Calculations on a Zr–Si defect pair (Zr(Hf)–Si(Hf)) in o-hafnium oxide (space group Pca2₁, #29) (charge +1, spin 1/2, about C1 symmetry, nucleus: Zr with 7 O at 2.00 to 2.71 Å, part of the defect, 2.71 Å from the atom with the most spin) with DD-PBE0 on HSE06 geometries (remark: the electron may be partly the host's own; the isotropic part lacks core polarization) yield a ⁹¹Zr dipolar hyperfine term T (A∥ = a_iso + 2T) of -0.45 MHz.

Calculations on Nb migration by the vacancy mechanism in ZrC (space group Fm-3m) (on Zr's site, paired with a vacancy of Zr, rich limits set by the pure elements or spontaneous vacancies, ignoring other compounds) with optB86b-vdW on r2SCAN geometries (remark: the same calculation in r2SCAN missed its lab check; a lower path may be missing; may be too low, as another hop didn't converge; diffusion in real samples may be far faster) yield a diffusion activation energy at the equilibrium vacancy concentration under Zr-rich conditions of 12.63 eV and a diffusion activation energy at the equilibrium vacancy concentration under C-rich conditions of 11.45 eV.

Calculations on Ir in place of one Si atom 0.7 Å below the Si/Ti-terminated TiSi(210) surface (axes b < c < a) with r2SCAN+rVV10 on rescaled rev-vdW-DF2 geometries (remark: the same calculation in rev-vdW-DF2 missed its lab check on pure metals) yield an energy to replace one silicon atom with iridium using the elemental solids as reservoirs of 0.42 eV and a solute segregation energy (zero at the corresponding site 5.0 Å deep, negative where this site is more stable) of -0.28 eV.

Calculations on randomly placed As atoms on Cu sites in copper (space group Fm3̄m, #225) (c = 12.0/100 per lattice site) with GGA-PBEsol yield a root mean square deviation (RMSD) of atomic positions from the lattice sites of 0.10 Å and a maximum principal strain of any cell against the equal-volume ideal crystal, uncertainty up to 2 percentage points of 0.4 %.

With HSE06-D3(BJ)//r2SCAN+rVV10, we obtain for the etch step (*Ge)2(*GeH)Ge(SH) + HF(g) + HF(g) → (*Ge)(*GeH)GeF(SH) + *GeH + HF(g) (HF breaking the Ge-Ge back bond, with a second HF as the proton's relay) on SH/H-terminated Ge(100)-(2×1), one SH and one H per dimer, with the SH groups all on one side of the row (the site Ge atom begins bonded to S at 2.26 Å and to Ge at 2.45, 2.46, 2.50 Å, 1.28 nm² lateral cell) (remark: r2SCAN+rVV10 missed its lab check on barriers) an energy barrier from the adsorbed state of 1.70 eV, a transition state energy with respect to the separated reactants of 0.84 eV and a reverse activation barrier relative to the adsorbed products of 0.59 eV.

Calculations on the aqueous cleavage of the Ge-N bond of Ge(OH)3-NHGeH3 (a cluster model of germanium oxynitride) by water (associative route in pure H₂O, 3 explicit waters in addition to the reactants) with r2SCAN-D4/SMD//B3LYP-D4 (remark: this method missed its lab check) yield a Gibbs energy change ΔG for forming the prereaction complex from the separated reactants at 25 °C of 4.0 kJ/mol, a relative Gibbs free energy of TS1 (Ge-O bond forming and 2 H transfers, 25 °C, separated reactants set to zero) of 34.1 kJ/mol, a free energy of the adduct intermediate relative to the isolated reactants at 25 °C of -10.3 kJ/mol, a relative free energy of TS2 at 25 °C (Ge-N cleavage, separated reactants taken as zero) of 6.9 kJ/mol and a relative free energy of the product complex (PC) at 25 °C, with the sum of the isolated reactants set to zero of -6.7 kJ/mol.

With PBE0-D3(BJ) on r2SCAN+rVV10 geometries, we obtain for one H2O molecule in amorphous SnO2 (at one cell's bottleneck, in a ring of 5 Sn and 5 O atoms, centred 0.96 Å from the nearest atom of the undisturbed glass, closest contact H to O 1.33 Å) (remark: not checked against measurements; a learned potential made the glass; bonds of the glass change; for the intact gas, which may also react with the glass; the barrier is only a lower bound for its path) a bottleneck energy of the easiest permeation path through the glass, relative to the permeant in vacuum of 2.73 eV and a migration energy E_m (deepest site to the peak of the lowest-barrier path across the glass) of 3.33 eV.

With rev-vdW-DF2, we obtain for the reaction CCF2* → CCF* + F* on Ir(100) (remark: not checked against measurements) a ΔE_rxn (species adsorbed separately) of -0.26 eV.

With r2SCAN with a full core hole, we obtain for an O atom (neighbours Ga at 1.85 Å (which has 4 O), Zn at 1.88 Å (4 O), Zn at 1.91 Å (4 O)) in amorphous Ga-Zn oxide (Ga:Zn = 1:5) (defect-free, quenched sample 2, 1 eV broadening, energy scale calibrated to ZnO's measured peak) (remark: such values missed their lab check; a learned potential made the glass) an E_onset (O K-edge, σ = 0.25 Mb) of 532.05 eV, an O K-edge XAS centroid (528–548 eV) of 538.76 eV, an energy of the 1st of 2 peaks in the oxygen K-edge X-ray absorption spectrum of 535.2 eV and an O K-edge NEXAFS peak energy (2nd peak out of 2) of 542.7 eV.

With HISS, we obtain for interstitial H at the interface between SiO₂ and Si₀.₅Ge₀.₅(001) strained to the Si lattice (0.4 Å into the amorphous SiO2 from interface 2, bonded to 1 Si at charge +1, bonded to 1 Si at charge -1, Fermi level at the VBM of Si0.5Ge0.5, against H2 molecules) (remark: one site in one model; its rebonding leaves an atom further out short of a bond; not checked against measurements) a formation energy, charge state 0 of 1.38 eV.

With PBEsol on r2SCAN+rVV10 geometries, we obtain for the short-circuited MoN/wz-ZnO/MoN heterostructure (N-terminated electrodes, all layers (0001)-oriented) (film thickness 8 cation planes, NiAs-structured MoN strained in-plane to match the film, atomically sharp interfaces, single-domain state) (remark: the same calculation in r2SCAN+rVV10 missed its lab check; an electrode reconstructed; carriers spilled into the film in r2SCAN+rVV10, so barriers and fields reflect a pinned band edge, not the interface; includes any change in the interface's bonding) an n-type SBH difference between polarization states (away from minus toward the electrode) of 0.51 eV.

With RPBE//rev-vdW-DF2, we obtain for the reaction Pt(CH2CHCH)* → Pt* + CH2CHCH* on Pt(111) (remark: this method puts whole depositions too far uphill) a ΔE_rxn (species adsorbed separately) of 0.26 eV.

Calculations on W_i in a-C:H with 36 at.% H (midgap Fermi level) with HSE06 on r2SCAN geometries (remark: not checked against measurements; the glass is a bond-switching model; no lower charge was tried; an electronic state is unsure) yield a stable charge state q of 0.00 e.

Calculations on N_O+H near the a-SiO₂/a-InGaZnO₄ interface (model 2) (a-InGaZnO₄ side of interface 2, d = 3.5 Å) with TASK (remark: one site in one model; a metastable level in HSE06; the glass itself may hold the carrier; the passivant doesn't stay bonded at the defect; includes a wider rearrangement of the stack; its depth differs with its charge; the same calculation in HSE06 missed its lab check) yield a +3/+2 CTL referenced to the VBM of amorphous InGaZnO₄ of 0.67 eV.

Calculations on randomly placed I atoms on Al sites in aluminum (space group Fm3̄m, #225) (c = 5.8/100 per lattice site) with GGA-PBEsol (remark: the lattice partly rebuilt itself on relaxing; a cell changed shape, which a film might not allow) yield a crystallographic density D_x of 3.01 g/cm^3 and a relative volume difference from the pristine crystal with the same number of sites (uncertain by 0.5 percentage points or more) of 11.5 %.

Calculations on a surface Si atom (bonded to 4 Ni and Si, and to C of the adsorbate; 0.2 Å above the adsorbate-free surface's top heavy atom) beside intact adsorbed HCHO on bare Pnma-NiSi(010) (shortest cell edge along b) (0.89 nm⁻² coverage) with r2SCAN+rVV10 (remark: the thin slab distorts; the surface is metastable, as it has a lower form) yield a shortest Si-Ni bond distance of 2.30 Å, a longest Si–Ni bond length of 2.44 Å, a silicon–silicon bond length of 2.46 Å and a bond length between surface Si and adsorbate C of 1.95 Å.